First-principles data

| compound | symmetry | system | theory | remark | result |
|---|---|---|---|---|---|
| CuSF | C2/m | - | SevenNet-0 (machine-learned potential) | doubtful: it includes the strain energy of another functional's geometry | ΔE$_{f}$ -0.6 eV per atom |
| C$_{4}$H$_{12}$Br$_{4}$FeP | F$\bar{4}$3m | +2% equibiaxial strain in (001), other strain components zero | DSH | - | net magnetization 0.2 Bohr magnetons per atom |
| NiPt | Amm2 | uniaxial strain ∥ [001]: -0.5% | CHGNet 0.3.0 (machine-learned potential) | - | average volume per atom 13 A^3/atom |
| MgCd2Sn2Te5 | R-3m | - | hybrid DFT (HSE06) | - | density of states N(E) averaged over approximately E$_{F}$ ± 0.2 eV 0.051 states/eV per atom |
| WPtS2Se2 | Pm | - | rev-vdW-DF2 | - | average volume per atom 20 A^3/atom |
| BSiSbN4 | R3 | - | PET-OMat-S (machine-learned potential) | - | ΔE$_{f}$ -0.4 eV per atom |
| Mg$_{3}$La$_{3}$Pt$_{2}$Pd | P$\bar{6}$2m | biaxial ε$_{∥}$ = -0.5%, (0001) plane | PET-OMat-S (machine-learned potential) | - | strain energy per atom 0.217 meV/atom; half-trace of the in-plane stress tensor (compression negative) -0.296 GPa |
| RbMgCrF$_{6}$ | P312 | - | PET-OMat-S (machine-learned potential) | - | stiffness matrix element C44 12.90 GPa; VRH Poisson's ratio 0.301; polycrystalline P-wave velocity 4.320 km/s; transverse acoustic velocity v$_{T}$ in polycrystalline form 2.304 km/s; Debye temperature Θ$_{D}$ from the average sound velocity 298.7 K |